Computed values

Q: What does ωB97X-D3(BJ) give for gaseous C2HF5⁻ (doublet, much stretched, anion of: pentafluoroethane) (remark: the ion is at best metastable)?
A: The zero-point energy is 0.866 eV, the minimum harmonic frequency ω_min is 58 cm-1 and the highest vibrational frequency in the harmonic approximation is 3270 cm-1.